Formula & Case & Theory & Remark & Result \\
\hline
gas-phase reaction GeCl3(NEt2) → GeCl2(NEt2) + Cl & - & PBE0-D3(BJ) & - & BDE at 298 K 358.5 kJ/mol; ΔS(298 K, 1 bar) for the reaction 144 J/(mol K) \\
gas-phase reaction Hf(OMe)4(NH3) → Hf(OMe)4 + NH3 & - & r²SCAN-D4//PBE0-D3(BJ) & not checked against measurements & BDE at 298 K 59.6 kJ/mol \\
gas-phase reaction BiH → Bi + H & - & ωB97M-V//PBE0-D3(BJ) & not checked against measurements; spin-orbit coupling is treated only roughly & BDE at 298 K 212.1 kJ/mol; reaction Gibbs free energy at 298 K and 1 bar 186 kJ/mol; reaction Gibbs free energy at 500 K and 1 bar 168 kJ/mol; reaction Gibbs free energy at 700 K and 1 bar 149 kJ/mol \\
gas-phase reaction BF3(NH3) → BF3 + NH3 & - & ωB97M-V//PBE0-D3(BJ) & this method missed its lab check & BDE at 298 K 84.3 kJ/mol; reaction Gibbs free energy at 298 K and 1 bar 41 kJ/mol; reaction Gibbs free energy at 500 K and 1 bar 11 kJ/mol; reaction Gibbs free energy at 700 K and 1 bar -18 kJ/mol \\
gas-phase reaction MgCp(iPr) → MgCp + iPr & - & CCSD(T)//PBE0-D3(BJ) & not checked against measurements & BDE at 298 K 221.7 kJ/mol \\
the gas-phase reaction TaCl2(NMe2)3 → TaCl2(NMe2)2 + NMe2 & - & ωB97M-V//PBE0-D3(BJ) & not checked against measurements & BDE at 298 K 277.6 kJ/mol; reaction Gibbs free energy at 298 K and 1 bar 220 kJ/mol; reaction Gibbs free energy at 500 K and 1 bar 182 kJ/mol; reaction Gibbs free energy at 700 K and 1 bar 145 kJ/mol \\
the gas-phase reaction SbMe2Cl → SbMe2 + Cl & - & ωB97M(2)//PBE0-D3(BJ) & - & BDE at 298 K 347.8 kJ/mol \\
gas-phase reaction BF → B + F & - & ωB97M(2)//PBE0-D3(BJ) & not checked against measurements & BDE at 298 K 758.2 kJ/mol \\
the gas-phase reaction TeEt2 → TeEt + Et & - & ωB97M(2)//PBE0-D3(BJ) & - & BDE at 298 K 221.5 kJ/mol \\
gas-phase reaction SiH3Cl → SiH2Cl + H & - & CCSD(T)//PBE0-D3(BJ) & - & BDE at 298 K 384.9 kJ/mol \\
gas-phase reaction Ni(tfac)2 → Ni(tfac) + tfac & tfac: trifluoroacetylacetonato & r²SCAN-D4//PBE0-D3(BJ) & not checked against measurements; a ground state's spin is unsure & BDE at 298 K 399.5 kJ/mol \\
gas-phase reaction SeMe(OH) → SeMe + OH & - & ωB97M(2)//PBE0-D3(BJ) & not checked against measurements & BDE at 298 K 271.6 kJ/mol \\